First-principles data

With MS-B86bl, we obtain for Hf2K2Br5Cl [Amm2, #38] a DOS near EF (about ±0.4 eV) of 0.357 states/eV per atom. Calculations on FeNb2Te3S3 [Cm] with r2SCAN+rVV10 (remark: doubtful: it includes the strain energy of another functional's geometry) yield a formation energy per atom of -0.67 eV atom⁻¹. Calculations on a (010) slab of Al4RhIr (approximately 7 Å thick, indexed in the unit cell of the ordered structure) with HISS yield a work function Φ of 4.57 eV. With r2SCAN, we obtain for V_Pt× (5-fold site) in Pt3RuZr2Si4 [P-4m2, #115] (simulation box of 30 atoms) a DOS near EF (about ±0.4 eV) of 0.309 states/eV per atom. With r2SCAN, we obtain for a (001) slab of Ga2Ni2Sr (slab thickness of about 9 Å, indexed in the ordered cell, Ni atoms nearest the surface replaced with Rh) a computed VBM–CBM gap of 0.00 eV. With HSE06, we obtain for barium zincate (BaZnO2) [Cmcm, #63] a computed largest eigenvalue gap in the neighborhood of the Fermi level of 3.857 eV and a computed energy gap between occupied and unoccupied states of 3.857 eV. With r2SCAN, we obtain for a (100) slab of silver nickelate (AgNiO2) (slab thickness of about 10 Å, indexed in the ordered cell, O atoms nearest the surface replaced with S) (remark: doubtful) an EA of 5.15 eV. Calculations on AuNi2Zr2 [P4/mbm, #127] with r2SCAN yield a formation energy per atom of -0.57 eV atom⁻¹. Calculations on Fe substituting for Si in Co2HfSi2 [I4/mmm] (1 in 10) with SevenNet-0 (machine-learned potential) yield a substitutional energy of 1.97 eV. With SCAN+rVV10, we obtain for the (0001) Mg3Ba surface [P63/mmc, #194] (d_slab = 8.1 Å) (remark: doubtful) a DOS near EF (about ±0.2 eV) of 1.079 states/eV per atom. Calculations on a neutral O interstitial in RuRh7 [Fm-3m] (32-atom cell, Rh-rich) with MACE-MPA-0 (machine-learned potential) yield a ΔEf of 1.35 eV. Calculations on V_Pd× (10-fold site) in SnPdSc [P-62c, #190] (simulation box of 36 atoms) with AM05 yield a DOS near EF (about ±0.4 eV) of 0.451 states/eV per atom.